At the HSE06 level, O at an interstitial site near the interface between (1-100)-oriented 4H-SiC and its SiO2 overlayer (located 4.7 Å inside the amorphous SiO2 layer from interface 2, coordinated by 1 O + 1 Si at charge 0 and by 2 Si at charge -2) (remark: one site in one model; this method missed its lab check; includes rebonding) shows a mass-weighted structural difference between the equilibrium geometries in charge states -1 and -2 of 6.6 amu^½ Å. At the r2SCAN level, the point defect Sb_{Zr} in m-zirconium(IV) oxide (overall spin moment 0 μB when the defect charge is +1, 1 μB when it is 0) (remark: one charge is never the lowest (negative U)) shows a generalised configuration coordinate offset ΔQ between the +1 and 0 charge states of 2.28 amu^½ Å and a ΔR_max between charge states +1 and 0 of 0.26 Å. At the HISS level, the point defect Sb_{N} in wurtzite aluminium nitride in #186 (overall spin moment 3 μB when the defect charge is +3, 2 μB when it is +2) (remark: the spin is unsure) shows a generalised configuration coordinate offset ΔQ between the +3 and +2 charge states of 1.57 amu^½ Å and a ΔR_max between charge states +3 and +2 of 0.10 Å. According to HSE06, the point defect Au_{Ga} in monoclinic gallium sesquioxide (6-fold O-coordinated Ga site, mean distance 2.00 Å, total magnetic moment 0 μB for q = 0 and 1 μB for q = -1) has a generalised configuration coordinate offset ΔQ between the 0 and -1 charge states of 2.51 amu^½ Å and a ΔR_max between charge states 0 and -1 of 0.22 Å. According to HSE06, Sn on Si's site next to interstitial F in diamond cubic Si in Fd-3m (net spin 1 μB at charge 0 and 0 μB at charge -1, in a metastable form at charge 0) (remark: one charge is never the lowest (negative U)) has a generalised configuration coordinate offset ΔQ between the 0 and -1 charge states of 1.56 amu^½ Å and a ΔR_max between charge states 0 and -1 of 0.11 Å. At the HSE06 level, the point defect N_{O} in rhombohedral lanthanum aluminium oxide (overall spin moment 1 μB when the defect charge is +4, 0 μB when it is +3) (remark: it has rearranged away from the named sites) shows a generalised configuration coordinate offset ΔQ between the +4 and +3 charge states of 2.95 amu^½ Å and a ΔR_max between charge states +4 and +3 of 0.22 Å. At the HISS level, the point defect W_{i} in α-aluminum(III) oxide in #167 (overall spin moment 1 μB when the defect charge is -1, 0 μB when it is -2) (remark: one charge is never the lowest (negative U)) shows a generalised configuration coordinate offset ΔQ between the -1 and -2 charge states of 1.25 amu^½ Å and a ΔR_max between charge states -1 and -2 of 0.10 Å. According to HSE06, the point defect Mn_{Si} in 3C-carborundum (overall spin moment 4 μB when the defect charge is -1, 5 μB when it is -2) has a generalised configuration coordinate offset ΔQ between the -1 and -2 charge states of 0.79 amu^½ Å and a ΔR_max between charge states -1 and -2 of 0.07 Å. According to DD-r²SCAN, the V_{O}-Ti_{In} complex in bixbyite diindium trioxide in #206 (6-fold O-coordinated In site, mean distance 2.19 Å, total magnetic moment 1 μB for q = +2 and 0 μB for q = +1, metastable configuration for q = +1) (remark: a lower state was found; one charge is never the lowest (negative U); the pair isn't bound at some charges) has a generalised configuration coordinate offset ΔQ between the +2 and +1 charge states of 3.24 amu^½ Å and a ΔR_max between charge states +2 and +1 of 0.19 Å. At the HISS level, the point defect Cd_{Sn} in tetragonal rutile tin(IV) oxide (overall spin moment 1 μB when the defect charge is -1, 0 μB when it is -2) shows a generalised configuration coordinate offset ΔQ between the -1 and -2 charge states of 3.42 amu^½ Å and a ΔR_max between charge states -1 and -2 of 0.17 Å. At the r2SCAN level, the Zr_{Si}-Ga_{Si} complex in quartz (silicon(IV) oxide) in #154 (total magnetic moment 2 μB for q = +1 and 1 μB for q = 0, metastable configuration at q = 0) (remark: it has rearranged away from the named sites; the same atoms are lower as another defect; one charge would lose its carrier to a band) shows a generalised configuration coordinate offset ΔQ between the +1 and 0 charge states of 15.08 amu^½ Å and a ΔR_max between charge states +1 and 0 of 1.38 Å. At the DD-r²SCAN level, the point defect V_{P} in zinc-blende gallium monophosphide in #216 (overall spin moment 0 μB when the defect charge is +1, 1 μB when it is 0) (remark: one charge is never the lowest (negative U)) shows a generalised configuration coordinate offset ΔQ between the +1 and 0 charge states of 4.90 amu^½ Å and a ΔR_max between charge states +1 and 0 of 0.34 Å.